DFT results

At the r2SCAN meta-GGA level, Mn5Cr3 [Cmmm] shows a nearest-neighbour Cr–Mn distance of 2.64 Å and a Mn–Mn nearest-neighbor distance of 2.65 Å.
At the r²SCAN+rVV10 level, Lu2O2ICl [C2/m] shows an average Bader volume of Lu of 12.9 Å3, an average Bader volume of O of 13.0 Å3, an average Bader volume of I of 46.1 Å3 and an average Bader volume of Cl of 34.7 Å3.
According to r²SCAN+rVV10, C2H2BrN3 [Pbca] has an E_f of 0.1 eV/atom.
According to r²SCAN+rVV10 shifted to the HSE06 gap, NpYNa2Se4 [P2/m] has a calculated energy difference ΔE (absorption onset minus band gap) of 0.02 eV, a direct absorption onset at α = 10 μm⁻¹ of 2.48 eV, an α at 589 nm (direct transitions only) of 4.2 per μm and a maximum theoretical PV efficiency for a 0.5-micrometer-thick absorber (direct absorption only) of 29.1 %.
According to r2SCAN meta-GGA, Sn2Ni5Sr [Immm] has a CIELAB lightness L* of 78, an a* value of 3, a CIELAB b* of 7 and a C* (CIELAB color) of 7.
According to r2SCAN meta-GGA, Ga3AlO6 [R-3] has an average Bader volume of Ga of 7.0 Å3, an average Bader volume of Al of 3.3 Å3 and an average Bader volume of O of 11.5 Å3.
At the r²SCAN+rVV10 level, ZnMgSe2 [Cm] shows a mean net atomic charge of Mg from Bader analysis of 1.65 e, a mean net atomic charge of Zn from Bader analysis of 0.84 e and a mean net atomic charge of Se from Bader analysis of -1.24 e.
At the r2SCAN meta-GGA level, Co2Sr4BaN4 [P4/ncc] shows an electron density-of-states effective mass of 2.3 m_e, a 300 K effective density of conduction-band states NC of 8.8e+19 cm⁻³, a splitting between the lowest CB and the next like-spin CB of 0.01 eV, a hole DOS effective mass of 17 m_e, an effective density of states for holes at T = 300 K of 1.8e+21 cm⁻³ and a ΔE to next VB (same spin) of 0.00 eV.
According to r2SCAN meta-GGA, NiPd7Pt4 [P-3m1] has a n(Ni 3d) per atom summed over filled states of 8.6, an occupied Ni 3d band centre relative to EF of -2.28 eV, a n(Pd 4d) per atom summed over filled states of 9.2, an occupied Pd 4d band centre relative to EF of -2.71 eV, a n(Pt 5d) per atom summed over filled states of 8.9 and an occupied Pt 5d band centre relative to EF of -3.21 eV.
According to r2SCAN meta-GGA, Ca5Mg [Cmmm] has a mean net atomic charge of Ca from Bader analysis of 0.46 e and a mean net atomic charge of Mg from Bader analysis of -2.29 e.
At the r²SCAN+U+rVV10 level, FeOCl (ferric oxychloride) [Pmmn] shows a zz component of the Fe electric-field-gradient tensor in its principal axis system of -4.63 ×10²¹ V/m², a η of the EFG at Fe of 0.36, a zz component of the O electric-field-gradient tensor in its principal axis system of 2.27 ×10²¹ V/m², a η of the EFG at O of 0.31, a magnitude of CQ(O) of 1.41 MHz and a highest-frequency O NQR line of 0.414 MHz.
According to r2SCAN meta-GGA, Ba11Sr3 [Immm] has a Ba–Ba nearest-neighbor distance of 4.05 Å and a nearest-neighbour Ba–Sr distance of 4.29 Å.